{"compound": "CrMoAs₂O₆", "space_group": "P-31c", "method": "r2SCAN+rVV10", "crystal density [g/cc]": 4.88, "formation energy ΔEcp relative to the most competing phases [meV/atom]": 101, "cohesive energy [eV per atom]": 5.01}
{"compound": "stannite Ag₂ZnSnTe₄", "method": "r2SCAN+rVV10", "crystal density [g/cc]": 5.98, "formation energy ΔEcp relative to the most competing phases [meV/atom]": 37, "cohesive energy [eV per atom]": 2.90}
{"compound": "Nb₄B₃C₂", "space_group": "Cmcm", "method": "DFT-PBE", "crystal density [g/cc]": 7.39, "formation energy ΔEcp relative to the most competing phases [meV/atom]": -14, "cohesive energy [eV per atom]": 7.64, "total density of states (TDOS) at EF [per eV per atom]": 0.19}
{"compound": "BaBiSe₂F", "space_group": "P4/nmm", "method": "r2SCAN+rVV10", "crystal density [g/cc]": 6.49, "formation energy ΔEcp relative to the most competing phases [meV/atom]": 26, "cohesive energy [eV per atom]": 4.18}
{"compound": "HfGeTe", "space_group": "P4/nmm", "system": "NSP calculation", "method": "DFT-PBE", "crystal density [g/cc]": 8.72, "cohesive energy [eV per atom]": 4.86, "total density of states (TDOS) at EF [per eV per atom]": 0.23, "experiment": "HfGeTe (tetragonal, P4/nmm): density = 9.88 g/cm³ (X-ray density)"}
{"compound": "potassium azide", "space_group": "P4/mmm", "method": "DFT-r2SCAN", "crystal density [g/cc]": 1.96, "formation energy ΔEcp relative to the most competing phases [meV/atom]": 25, "cohesive energy [eV per atom]": 3.97, "experiment": "KN3 (I4/mcm): density = 2.038 g/cm³"}
{"compound": "NaMnPd2O6", "space_group": "C2/m", "method": "r2SCAN+U", "crystal density [g/cc]": 4.82, "formation energy ΔEcp relative to the most competing phases [meV/atom]": 35}
{"compound": "lead sulfide", "space_group": "Cmcm", "method": "DFT-PBE", "crystal density [g/cc]": 7.21, "formation energy ΔEcp relative to the most competing phases [meV/atom]": 38, "cohesive energy [eV per atom]": 3.51, "experiment": "PbS (Fm-3m): cohesive energy = 570 kJ/mol, or 2.95 eV per atom (heats of formation); PbS (galena, Fm-3m): density = 7.6 g/cm³"}